DFT results

Within r2SCAN+D3(BJ), BiBr in C2/m is found to have a lowest zone-centre optic mode frequency (negative when imaginary) of 24.86 1/cm.

Within PET-MAD-S 1.6 (machine-learned potential), GeSb₂Se₂Te₂ in I4̄m2 is found to have a lowest zone-centre optic mode frequency (negative when imaginary) of -151.1 1/cm.